First-principles data

a-InGaZnO (In:Ga:Zn = 3:1:1), O atom (bonded to 2 In and 1 Zn; 3.08 Å from the defect) at an O vacancy holding one H (charge -1; as H on metal; the missing O was bonded to 3 In and 1 Ga; nearest metals Ga at 1.4 Å, In at 2.0 Å, In at 2.5 Å, In at 3.6 Å and Ga at 3.9 Å) by r²SCAN (remark: such values missed their lab check; a learned potential made the glass; metals trap two of the electrons, and in HSE06 such forms are almost never as stable as charge +1) -> quadrupole coupling C_Q of ¹⁷O 4.90 MHz, field-gradient asymmetry η 0.56
uncovered W(110) vs. NH₂/NH-terminated amorphous Si₃N₄ (4.3 and 4.3 per nm² respectively), initial uptake of HfCl4 after the inhibitor acetic acid (100 Pa; a layer with a one-molecule gap in each cell wherever it stays), precursor partial pressure 10 Pa by transition-state theory on rev-vdW-DF2//r²SCAN+rVV10 (no better than guessing on published processes) (remark: this method missed its lab check on sticking probabilities; first steps on ideal surfaces, not a film's selectivity; one patch of a glass that a learned potential made; the limits are for a further step that takes 1 s or no time; the slab has a lower form; this approach missed its lab check on selectivity; uptake on Si3N4 may be too high; uptake on W(110) may be too low) -> lower limit of log10 of the uptake rate on W(110) over that on Si3N4 (150 °C) -28.2, lower limit of log10 of the uptake rate on W(110) over that on Si3N4 (250 °C) -26.3, lower limit of log10 of the uptake rate on W(110) over that on Si3N4 (350 °C) -24.9, upper limit of log10 of the uptake rate on W(110) over that on Si3N4 (150 °C) -18.7, upper limit of log10 of the uptake rate on W(110) over that on Si3N4 (250 °C) -14.5, upper limit of log10 of the uptake rate on W(110) over that on Si3N4 (350 °C) -12.4
Si₂CN₄ (silicon carbodiimide nitride) in Aea2, substitutional B on the N site (B_{N}), 8b site, CN = 1 (C), d_avg = 1.21 Å by r²SCAN -> distance from the B atom to its nearest neighbour, C (charge -1) 1.36 Å, displacement of the B atom from the lattice site (charge -1) 0.19 Å, distance from the B atom to its nearest neighbour, C (charge -2) 1.40 Å, displacement of the B atom from the lattice site (charge -2) 1.03 Å
SiCl₃I on tetragonal MoSi₂(112) with Si termination by optB88-vdW//rev-vdW-DF2 (remark: the same calculation in rev-vdW-DF2 missed its lab check on binding energies) -> harmonic free energy of adsorption at 10 Pa (200 °C) 0.65 eV, harmonic free energy of adsorption at 10 Pa (300 °C) 0.90 eV, harmonic free energy of adsorption at 10 Pa (400 °C) 1.15 eV